First-principles data

Crystal	Symmetry	Functional	Result
MnSr6N5	P63/mcm, hexagonal	DFT (r2SCAN)	electrons per atom (filled shells, Mn 3d) 5.4; band centre from the valence band top (filled shells, Mn 3d) -2.43 eV; electrons per atom (filled shells, N 2p) 4.7; band centre from the valence band top (filled shells, N 2p) -1.95 eV
Sr2Pd4AuAs3	P-4m2	DFT (r2SCAN)	electrons per atom (filled shells, As 4p) 3.9; band centre from the Fermi level (filled shells, As 4p) -3.55 eV
SnSb7	Pm	r²SCAN+rVV10	electrons per atom (filled shells, Sn 5s) 1.6; band centre from the Fermi level (filled shells, Sn 5s) -6.80 eV; electrons per atom (filled shells, Sn 5p) 2.4; band centre from the Fermi level (filled shells, Sn 5p) -3.15 eV; electrons per atom (filled shells, Sb 5s) 1.8; band centre from the Fermi level (filled shells, Sb 5s) -9.23 eV
Ca3Pd3Zn2	Cmcm	DFT (r2SCAN)	electrons per atom (filled shells, Pd 4d) 9.7; band centre from the Fermi level (filled shells, Pd 4d) -2.96 eV; electrons per atom (filled shells, Zn 3d) 10; band centre from the Fermi level (filled shells, Zn 3d) -7.31 eV